PET-MAD-S 1.6+D3(BJ) (machine-learned potential) predicts that MoWS4 (P-6m2) (+2% biaxial strain in the (0001) plane) has a V/N of 19 Å³ per atom.